Calculated properties

Formula  Symmetry  System  Method  Remark  Result
cubic Sc2O3  Ia-3  N_i  r2SCAN  the guest may have taken a host atom's site  Q_Bader(N), q = -3 -1.71 e
clean AlSb(110)  -  neutral N atom on Sb's site, 1.61 nm² cell  r²SCAN+rVV10  -  QTAIM charge of the N atom in the top atomic layer -2.42 e; net Bader charge on the N atom in the second atomic layer -2.52 e; q_Bader(N), third atomic layer -2.48 e; Bader charge of the N atom in the fourth atomic layer -2.48 e; Bader partial charge on nitrogen in the 6th atomic layer -2.47 e